Task: estimate the RPBE result for an ordered substitutional alloy with Al occupying 1/2 of the Ga sites in GaN (P63mc, No. 186) (wurtzite-type, uncharged GaAlN2 cell in space group P3m1 with full (0001) monolayers of Al, [0001] tensile loading with all other stresses relaxed to zero) (remark: not checked against measurements; earlier instabilities weren't tested).
Answer: ideal tensile strength (first peak of the true stress) 30.3 GPa, engineering tensile strain at the peak stress 13.5 % and change in the ideal tensile strength from the pure host's 16.2 %

Task: estimate the DD-RSH-CAM result for the Ru_Ti defect in cubic perovskite SrTiO3 (remark: less sure for a partly filled d or f shell).
Answer: transition level above valence band (+1/0) 2.35 eV, transition level below conduction band (+1/0) 1.92 eV, transition level above valence band (0/-1) 2.78 eV, transition level below conduction band (0/-1) 1.49 eV, transition level above valence band (-1/-2) 3.20 eV and transition level below conduction band (-1/-2) 1.07 eV